Task: estimate the rev-vdW-DF2 with spin-orbit coupling result for a 5-layer stack of WS2 in AbA BcB AbA CaC AbA stacking (sites lettered from the bottom, anions in capitals) (remark: not checked against measurements).
Answer: E<sub>VBM</sub>(Γ) − E<sub>vac</sub> (top side) -5.340 eV, share of the VBM partial charge density in layer 1 from the bottom 10 %, share of the VBM partial charge density in layer 2 from the bottom 40 %, share of the VBM partial charge density in layer 3 from the bottom 35 %, share of the VBM partial charge density in layer 4 from the bottom 13 % and share of the VBM partial charge density in layer 5 from the bottom 2 %

Task: estimate the rev-vdW-DF2 with spin-orbit coupling result for an antiparallel bilayer of BN in Ab Cb stacking (stacking listed bottom to top, anions in uppercase) (remark: not checked against measurements).
Answer: vacuum-aligned VBM (upper-side vacuum as zero, at 0.98 of the Γ-to-K path) -6.014 eV, share of the VBM partial charge density in layer 1 from the bottom 50 %, share of the VBM partial charge density in layer 2 from the bottom 50 %, K-valley conduction band edge E<sub>c</sub> relative to the vacuum level on the upper side -1.906 eV, proportion of the conduction-band-edge state localised in layer 1 from the bottom 50 % and proportion of the conduction-band-edge state localised in layer 2 from the bottom 50 %